Calculated properties

At the hybrid DFT (HSE06) level, NaCd2InS4 (Pmn21) shows a strongest Raman line above 50 cm⁻¹ in HSE06 of 324 cm⁻¹, a scattering efficiency of the strongest Raman line above 50 cm⁻¹ in HSE06 of 86.5 10⁻⁹ per cm and steradian, a scattering efficiency of all the Raman lines above 50 cm⁻¹, longitudinal ones aside, in HSE06 of 359.7 10⁻⁹ per cm and steradian, a share of the strongest Raman line in the spectrum's area, in HSE06 of 24 % and a highest vibration at Γ, without the longitudinal shift, in HSE06 of 329 cm⁻¹. At the Boltzmann equation in r2SCAN level, K2AgP (Cmcm) shows a share of the lattice thermal conductivity that is tunnelling between modes at 300 K by the Boltzmann equation in r2SCAN of 7.41 %, a ratio of the best direction's lattice thermal conductivity to the worst's at 300 K by the Boltzmann equation in r2SCAN of 1.40, a lattice thermal conductivity in its worst direction at 300 K by the Boltzmann equation in r2SCAN of 1.46 W/(m K), a mean width of the phonons, as a share of their frequency, at 300 K by the Boltzmann equation in r2SCAN of 2.95 % and a mean lattice thermal conductivity at 300 K by the Boltzmann equation in r2SCAN of 1.69 W/(m K). According to DFT (r2SCAN), BaCu9Ge4 (I4/mcm) has a ratio of the second-greatest to the greatest of the three principal plasma energies of 1, a share of sunlight that a flat surface absorbs of 38 %, a transmittance of daylight through a film 10 nm thick of 19 %, a plasmonic quality −ε1/ε2 at 633 nm of 0.22, a reflectance at 633 nm of 64 % and a contrast of the reflectance between polarisations at 633 nm of 7 points. According to DFT (r2SCAN), Mg3GaN (Pm-3m) (remark: without scattering by electrons; metallic, and in good metals electrons carry most of the heat; the lattice part leaves out scattering by electrons, so may be too high) has an electronic thermal conductivity by Wiedemann Franz at 300 K of 55.00 W/(m K), a lattice thermal conductivity along a at 300 K by the Boltzmann equation in r2SCAN of 7.96 W/(m K), a lattice thermal conductivity along b at 300 K by the Boltzmann equation in r2SCAN of 7.96 W/(m K), a lattice thermal conductivity along c at 300 K by the Boltzmann equation in r2SCAN of 7.96 W/(m K), a mean lattice thermal conductivity with one isotope of each element at 300 K by the Boltzmann equation in r2SCAN of 8.30 W/(m K) and a lattice thermal conductivity in its best direction at 300 K by the Boltzmann equation in r2SCAN of 7.96 W/(m K). At the DFT (r2SCAN) level, copper(II) metavanadate (CuV2O6) (P-1) shows a density of 3.93 g/cm³, an energy above competing phases of -5 meV/atom and a cohesive energy of 5.49 eV/atom. At the r2SCAN+rVV10 level, the (11-1) surface of BiInS2 (P21/m) shows a surface energy of 0.29 J/m2. According to hybrid DFT (HSE06), BaGa2SiS6 (P1) (temperature: 50) has a lattice thermal conductivity in its best direction at 50 K by the Boltzmann equation in HSE06 of 5.53 W/(m K), a mean lattice thermal conductivity with one isotope of each element at 50 K by the Boltzmann equation in HSE06 of 5.05 W/(m K), a share of the heat-carrying phonons' scattering that is by four-phonon collisions at 50 K by the Boltzmann equation in HSE06 of 3.0 %, a free path beyond which half of the heat is carried at 50 K by the Boltzmann equation in HSE06 of 202.1 nm, a lattice thermal conductivity along a at 50 K by the Boltzmann equation in HSE06 of 4.85 W/(m K) and a lattice thermal conductivity along b at 50 K by the Boltzmann equation in HSE06 of 5.32 W/(m K). According to DFT (r2SCAN), MnCoGe4 (114) (I4/m) has a work function of 4.43 eV.